Simulation summary

## Fe7Rh (Im-3m)
DFT-r2SCAN results
R at λ = 450 nm: 53 %
R at λ = 550 nm: 55 %
R at λ = 633 nm: 54 %
R at λ = 650 nm: 54 %

## V5CP2 (Pbam)
DFT-r2SCAN results
V 3d partial density of states at the Fermi level per eV per V atom: 1.00
C 2p partial density of states at the Fermi level per eV per C atom: 0.092
P 3p partial density of states at the Fermi level per eV per P atom: 0.054

## CCl2F2 (Fdd2)
r²SCAN+rVV10 results
Vzz(F): 28.7 ×10²¹ V/m²
ηQ(F): 0.00

## Cs2Y2Bi2S (I4/mmm)
r²SCAN+rVV10 results
Y 4d partial density of states at the Fermi level per eV per Y atom: 0.11
Bi 6s partial density of states at the Fermi level per eV per Bi atom: 0.005
Bi 6p partial density of states at the Fermi level per eV per Bi atom: 0.75
S 3p partial density of states at the Fermi level per eV per S atom: 0.052

## C2H4N8O6 (P-1)
r²SCAN+rVV10 results
modulus of rigidity: 6.4 GPa
E: 16.9 GPa
Poisson coefficient: 0.33
ρ: 1.91 g/cm3
K: 14.9 GPa
universal anisotropy index (5G_V/GR + KV/KR − 6): 2.5

## Ca3PdAu8 (R3m)
DFT-r2SCAN results
unscreened free-electron (Drude) plasma energy: 4.81 eV
−ε1/ε2 at 633 nm: 0.71
opaque-surface solar absorptance α_sol: 32 %
visible transmittance T_vis at a film thickness of 10 nm: 37 %
hyperbolic bandwidth: 0.00 eV
avg. Im ε_inter for λ from 800 to 2500 nm: 38

## Ti3AgN (Cmcm)
DFT-r2SCAN results
ε″ (interband, 3 eV): 11
ε″ (interband, 5 eV): 7.6

## ordered Rb0.5K0.5InBr2 (P2/m)
r²SCAN+rVV10 results
electron DOS effective mass: 0.46 mₑ
CB effective density of states at 300 K: 7.7e+18 cm⁻³
CB1–CB2 separation: 0.61 eV
mh*: 4.3 mₑ
DOS effective mass m*_DOS (holes): 6.4 mₑ
VB effective density of states at 300 K: 4.1e+20 cm⁻³

## Rb3Bi3UTe8 (R-3m)
r²SCAN+rVV10 results
modulus of the U atomic spin moment with SO coupling: 1.97 Bohr magnetons

## MnTi3Sn2(PO4)6 (R3)
r²SCAN+U results
formation energy per atom: -2.6 eV per atom

## Sr8Sb5S (I-4), 121Sb Mössbauer spectrum
r²SCAN+rVV10 results
average isomer shift relative to InSb: 1.21 mm/s

## As8Se9 (R-3m)
r²SCAN+rVV10 results
g(EF): 0.009 per eV per atom